Calculated properties

NaCu6Rh9O18 (P31m), compare: mixture by LDA -> LDA equilibrium volume 11.66 Å³/atom, E_form calculated within the LDA -0.936 eV/atom, largest atomic magnetic moment in the local density approximation 0.00 μ_B
CuScSb (P3m1), compare: mixture by LDA -> LDA equilibrium volume 18.16 Å³/atom, E_form calculated within the LDA -0.656 eV/atom
V2Al6ScBe2RbO18 (R-3m), compare: mixture by LDA -> LDA equilibrium volume 10.53 Å³/atom, E_form calculated within the LDA -3.149 eV/atom
Ta3Zn2BiO12 (P-42_1m), compare: mixture by LDA -> LDA equilibrium volume 11.47 Å³/atom, E_form calculated within the LDA -2.424 eV/atom
InPt2Lu (P6_3/mmc), compare: mixture by LDA -> LDA equilibrium volume 18.69 Å³/atom, E_form calculated within the LDA -0.962 eV/atom
ordered CoGe0.5Si0.5 (P2_1), compare: mixture by LDA -> LDA equilibrium volume 10.94 Å³/atom, E_form calculated within the LDA -0.526 eV/atom
Ba3Cu4Si2 (Cmmm), compare: mixture by LDA -> LDA equilibrium volume 23.05 Å³/atom, E_form calculated within the LDA -0.131 eV/atom
Al24OsRe23Si24 (Amm2), compare: mixture by LDA -> LDA equilibrium volume 13.16 Å³/atom, E_form calculated within the LDA -0.480 eV/atom
magnesium indate (P4_122), compare: mixture by LDA -> LDA equilibrium volume 12.11 Å³/atom, E_form calculated within the LDA -2.183 eV/atom
FeHfSb (F-43m), compare: mixture by LDA -> LDA equilibrium volume 17.85 Å³/atom, E_form calculated within the LDA -0.428 eV/atom, largest atomic magnetic moment in the local density approximation 0.72 μ_B
ZnV2TiC2 (P6_3/mmc), compare: mixture by LDA -> LDA equilibrium volume 10.86 Å³/atom, E_form calculated within the LDA -0.592 eV/atom
GeSi8C9 (P3m1), compare: mixture by LDA -> LDA equilibrium volume 10.30 Å³/atom, E_form calculated within the LDA -0.206 eV/atom